According to BEEF-vdW, a slab cut parallel to the (10-10) plane of AuV6 (parent-cubic {541} orientation, with a thickness of about 10 Å) has a density of states within about 0.2 eV of the Fermi level of 1.188 states/eV per atom.

According to revTPSS, Hf2TiPd4As4 in P1 has a calculated gap between filled and empty levels of 0.000 eV.

At the DFT (PBEsol) level, iron-site molybdenum (site 2 of 4) in Co3Fe5B8 in Cm, #8 (1 of 10 replaced) shows a density of states within about 0.4 eV of the Fermi level of 0.756 states/eV per atom, a spin polarisation near the Fermi level of -40.91 %, a net spin moment of the cell of 10.13 μB and a largest spin moment on one atom of 1.356 μB.

At the DFT (PBEsol) level, the (110) facet of ZnO2 in Pa-3, #205 (5.2 Å slab) shows an electron affinity of 4.13 eV.

At the evGW0@r2SCAN level, TiZr3S8 in R-3m, #166 shows a calculated smallest direct gap of 1.750 eV.

At the DFT (PBEsol) level, the (100) surface of YbNi2B2C in I4/mmm (3.5 Å film) shows a density of states within about 0.2 eV of the Fermi level of 0.966 states/eV per atom.

According to BEEF-vdW, a slab cut parallel to the (001) plane of Au2Ni (slab thickness of about 13 Å) has a density of states within about 0.2 eV of the Fermi level of 0.816 states/eV per atom, a spin polarisation near the Fermi level of -41.12 % and a largest spin moment on one atom of 0.326 μB.

At the DFT (PBEsol) level, the (100) facet of Ni3Mn in I4/mmm, #139 (5.2 Å slab) (remark: not the ground state) shows a density of states within about 0.2 eV of the Fermi level of 1.357 states/eV per atom, a spin polarisation near the Fermi level of -32.62 % and a largest spin moment on one atom of 3.563 μB.